Computed values

[DFT (LDA)] perovskite-phase BaTiO3 with Bi occupying 1 of the Ba sites and Sc occupying 1 of the Ti sites in 8 formula units, a single unstressed quasi-random cell (remark: not checked against measurements): E_form from 0.875 perovskite-type BaTiO3 and 0.125 perovskite-type BiScO3 = 32.3 meV per formula unit